Simulation summary

1. tantalum arsenide (I4_1md, no. 109), freestanding 1.17-nm-thick (001)-oriented thin film, 8-atomic-layer slab, asymmetric termination, ordered O adsorption on the Ta-terminated top side at a coverage of 8.4 × 10¹⁴ atoms/cm²: r²SCAN relaxed interlayer spacing d_1,2 (layers numbered from the top) 1.205 Å, relaxed interlayer spacing d_2,3 (layers numbered from the top) 1.904 Å, relaxed interlayer spacing d_3,4 (layers numbered from the top) 0.999 Å